SevenNet-0 (machine-learned potential) predicts that ordered Sn0.4Si0.6 (Cm) (under biaxial strain of +2% in the (001) plane, other dimensions fixed) has an energy relative to the unstrained cell of 7.708 meV/atom and a mean in-plane stress, positive in tension of 2.286 GPa.